First-principles data

Within r2SCAN with HSE06 band edges, $\mathrm{Ti_{i}}$ in Al$_{7}$BN$_{8}$ [Cm] (alloy with ordered site occupancies, growth conditions best suited to forming the defect, μ_Ti − μ_Ti(elemental) = -1.89 eV) (remark: a lower state may be missing; the guest may have taken a host atom's site; the host itself is unstable; the chemical potentials are unsure; not checked against measurements) is found to have a formation energy at the VBM for charge state +2 of -1.96 eV, a formation energy at the VBM for charge state +1 of 1.22 eV and an energy of defect formation with the Fermi level at the gap centre of 3.13 eV.